Mg₂Rh₄AlSi (space group #123) was studied in GGA-PBEsol (remark: without LO-TO splitting), where its highest Γ-point phonon frequency equals 401 1/cm.